Computed values

We ran rVV10 on a two-dimensional (2D) nanosheet of monoclinic PtSSe [Pm, #6] (2 layers) and found that its electron affinity is 4.94 eV. When the (112̄0) facet of rhombohedral Ge₄S₂SeTe [R3m, #160] (9.8 Å film) is calculated with r2SCAN, the electron affinity is 4.05 eV. When the (100) facet of tetragonal MgCd₄S₃Te₂ [I4̄m2, #119] (6.5 Å film) is calculated with HSE12s, the electron affinity is 3.71 eV. When a sheet of MnGeCl4 [C2/m] (2 layers) is calculated with HSE06, the electron affinity is 3.34 eV. When H at the F position (H(F)) in a sheet of UO₂F₂ (1 in 14) is calculated with r2SCAN, the electron affinity is 6.44 eV. When neutral Sn on the S site (Sn(S)) (next to 3 Sn) in a sheet of HfSn₂S₃Se₃ (27-atom cell) is calculated with r2SCAN (remark: doubtful), the electron affinity is 5.26 eV. When the (001) facet of monoclinic NaFeGe₂O₆ [C2/c, #15] (10.5 Å film) is calculated with r2SCAN+rVV10 (remark: not the ground state), the electron affinity is 6.36 eV. We ran HSE06 on the (100) facet of tetragonal LiAg₃Cl₄ [I4̄2m, #121] (8.7 Å film) and found that its electron affinity is 4.59 eV.